Relaxed structures from a DFT study of the aqueous cleavage of the Si-O bond of Si(OSiH3)2(OH)-OH (a cluster model of SiO2) by H3PO4; 3 further explicit waters

They can include metastable forms and fragments. Learned potentials proposed many of the starting structures.

The products' complex (17 H, 11 O, 1 P and 3 Si atoms, singlet), relaxed in B3LYP-D4 in a continuum of water:
32
pbc="F F F"
O -1.838 -0.868 1.044
Si -0.291 -0.365 1.199
O -0.212 1.113 1.819
Si 0.537 2.201 2.813
O 0.59 -1.381 2.087
Si 1.424 -2.809 2.122
O -1.956 2.182 -1.291
O 1.325 -0.595 -2.589
P 0.018 -0.865 -1.798
O -1.216 -0.231 -2.329
O -0.021 -2.428 -1.741
O 0.314 -0.355 -0.325
O 1.868 1.832 -3.048
O -2.098 -3.285 -0.448
O 0.541 3.267 -1.206
H -2.446 -0.805 1.797
H -0.5 2.876 3.623
H 1.501 1.495 3.688
H 1.245 3.188 1.965
H 2.109 -2.891 3.43
H 2.414 -2.827 1.019
H 0.476 -3.937 1.966
H -2.394 2.029 -0.44
H 1.409 2.383 -2.352
H -1.752 1.282 -1.645
H -0.849 -2.821 -1.293
H 1.559 0.402 -2.778
H 2.815 2.012 -2.943
H -2.224 -2.502 0.129
H -2.896 -3.328 -0.999
H -0.375 2.89 -1.155
H 0.921 3.139 -0.323
